Calculated properties

MnCo4Al5 (space group P4/mmm), (110) surface, 8.0 Å film by HISS (remark: doubtful) → work function 4.61 eV
MoNbS6V (space group Cm), nanosheet, 1 layer by HSE06+D3(BJ) → ionization energy 6.25 eV
ordered CsTiTe0.5Se1.5 (space group P1) by r²SCAN → net magnetic moment 0.25 μB/atom
sodium pyrosulphate (space group P-1), neutral vacancy on the O sublattice (V(O)) (site 2 of 7), 44-atom cell by HSE06 → calculated widest gap near the Fermi level 6.598 eV, calculated gap between filled and empty levels 6.598 eV
strontium monofluorophosphate (space group P2_1/c) by vdW-DF3-opt1 → hole mass (harmonic mean over directions) 7.468 m_e
La5ZnPb3 (space group P63/mcm) by PBEsol → density of states within about 0.4 eV of the Fermi level 1.142 states/eV per atom
CsRbK2Cl4 (space group P2/m), neutral K vacancy (site 2 of 2), 32-atom cell by HSE06 → calculated widest gap near the Fermi level 5.996 eV, calculated gap between filled and empty levels 0.000 eV, net spin moment of the cell 1 μB, largest spin moment on one atom 0.173 μB
Al4AsB2N2P3 (space group P1) by PBEsol (remark: doubtful: the gap is so narrow that the bands may be inverted) → mean electron effective mass 0.30 m_e
Be3S2Se2Zn (space group Cmm2), As substituting for S (As(S)), 1 in 8 by r²SCAN → net spin moment of the cell 1 μB, largest spin moment on one atom 0.256 μB
Pt2NiCu3 (space group C2/m), (100) surface, 3.9 Å film by HSE12s → calculated band gap 0.00 eV
Ca3Mg4La (space group P4/mmm), (110) surface, 11.1 Å film by r²SCAN → work function 3.07 eV
Mn5Rh (space group P-62m), (10-10) surface, 15.1 Å film by HISS → density of states within about 0.2 eV of the Fermi level 0.488 states/eV per atom